[rVV10] CH₆BF₄N₃ (space group R3m, #160), at 1 GPa: lowest optical phonon at the zone centre (negative if imaginary) = 62.23 cm⁻¹
[EAM (force field)] WAu7 (space group I4/mmm) (remark: doubtful: it relaxed to a cell whose proportions differ from the given one's by over 8%): lowest optical phonon at the zone centre (negative if imaginary) = 57.06 cm⁻¹
[r²SCAN+D3(BJ)] UH₂O₄ (space group Cmce, #64): lowest optical phonon at the zone centre (negative if imaginary) = 54.66 cm⁻¹, mean electronic relative permittivity = 3.887, long-wavelength refractive index (mean over directions) = 1.972; vs experiment: UH2O4 (β, Pbca): refractive index 1.78 (at 589 nm, greatest principal value)
[MACE-MPA-0 (machine-learned potential)] Ge₄Sn₂STe₅ (space group P3m1, #156): lowest optical phonon at the zone centre (negative if imaginary) = 22.37 cm⁻¹
[PBEsol+U] dicesium cerium hexachloride (Cs₂CeCl₆) (space group Fm3̄m, #225): lowest optical phonon at the zone centre (negative if imaginary) = 28.23 cm⁻¹
[PET-OMAD-S (machine-learned potential)] Zr₂Hf₄TaMoGe₄ (space group I4mm, #107): lowest optical phonon at the zone centre (negative if imaginary) = 24.35 cm⁻¹
[MACE-MPA-0 (machine-learned potential)] Ti₃S₅ (space group C2/c, #15): lowest optical phonon at the zone centre (negative if imaginary) = 91.81 cm⁻¹
[PET-MAD-S 1.6+D3(BJ) (machine-learned potential)] carbon dioxide phase III, +1.5% biaxial strain in the (010) plane: lowest optical phonon at the zone centre (negative if imaginary) = 52.20 cm⁻¹